Computed values

- Pb3Ti2SnO9 (Pm): PBE+U (remark: doubtful) hole conductivity effective mass (directional harmonic mean) 0.595 mₑ